Q: What does r2SCAN give for the tantalum titanium niobium silicide TaTiNb4Si4 (No. 83)?
A: The density of states within about 0.2 eV of the Fermi level is 0.502 states/eV per atom.